Calculations on Rb4AlGa3Si2Ge2 (Imm2) with PBEsol yield a cell volume per atom of 29 Å3/atom. Calculations on AlInWO6 (P312) (-1% biaxial strain in the (10-10) plane) with BEEF-vdW yield an elastic strain energy of 2.822 meV per atom and a mean in-plane stress (negative in compression) of -3.929 GPa. With SevenNet-l3i5 (machine-learned potential), we obtain for Cs2AuI (P4/mmm) a lowest ω_opt(Γ) (< 0 if imaginary) of 24.47 cm^-1. Calculations on YCo4Ga (F-43m) with PBEsol yield a lowest ω_opt(Γ) (< 0 if imaginary) of 109.6 cm^-1. With SevenNet-0 (machine-learned potential), we obtain for AgGe2SiP4 (Fmm2) (remark: doubtful: it relaxed to a cell whose proportions differ from the given one's by over 8%) a cell volume per atom of 21 Å3/atom. Calculations on NbTa2Ru3 (Cmmm) with HSE06 yield a cell volume per atom of 16 Å3/atom. With PBEsol+DMFT, we obtain for YFeSi (P4/nmm) a largest long-lived d-shell local moment in the paramagnetic state of 0.255 μ_B, a highest instantaneous on-site magnetic moment of the d electrons of 1.694 μ_B and a quasiparticle mass enhancement factor m*/m_b of 1.241. Calculations on Na2SrGeI6 (R3) with PBEsol yield an enthalpy of formation of -1.3 eV per atom. Calculations on YHf2NbO8 (I-4) with HSE06 yield a cell volume per atom of 12 Å3/atom. With PET-OMAD-S (machine-learned potential), we obtain for HfTa3P4 (Pm-3m) a cell volume per atom of 16 Å3/atom. With N12-SX, we obtain for Bi2ScAlO6 (R3) ((0001) biaxial strain, ε = -0.75%) a calculated VBM–CBM gap of 4.3 eV. Calculations on Mg2Cd2HgS5 (Imm2) with MACE-MPA-0 (machine-learned potential) yield a lowest ω_opt(Γ) (< 0 if imaginary) of 30.57 cm^-1. With HSE06, we obtain for ordered CaGe0.5Si0.5 (Amm2) a calculated VBM–CBM gap of 0.0 eV. With RS-DDH, we obtain for GaNH2 (R3m) a calculated direct gap E_g,dir of 5.639 eV. With optPBE-vdW, we obtain for HfSc2Cu3Al6 (C2/m) a calculated VBM–CBM gap of 0.0 eV. With PBEsol, we obtain for Ba2Se2S (P-1) a cell volume per atom of 32 Å3/atom.